DFT results

With rev-vdW-DF2, we obtain for the band of the O-H stretch of hydrogen-bonded OH bonded to Si (the lower in wavenumber of 2 such; one mode per cell) at the reacting site after the step Hf-O-H* + GaMe3 → Hf-O-GaMe2* + CH4 (earlier: HfCl4 binds at O-H and loses Cl as HCl, then H2O replaces the grafted group's Cl with OH, releasing HCl (three times)) on α-cristobalite SiO2(101) surface with 4.9 single silanol groups per nm² (1.6 nm² supercell) (remark: such values missed their lab check in r2SCAN+rVV10; the product may have lower forms) an ω_harm of 2921 cm-1.